[GGA-PBE] HfTi3Si4 in Pm: density of states within about 0.2 eV of the Fermi level = 0.303 states/eV per atom
[LDA] WMoN2 in P3m1: density of states within about 0.2 eV of the Fermi level = 0.639 states/eV per atom
[GGA-PBE] lonsdaleite-type tin (remark: doubtful): density of states within about 0.2 eV of the Fermi level = 0.038 states/eV per atom
[GGA-PBEsol] costibite (cobalt antimony sulfide), under an applied pressure of 7.5 GPa: density of states within about 0.2 eV of the Fermi level = 0.158 states/eV per atom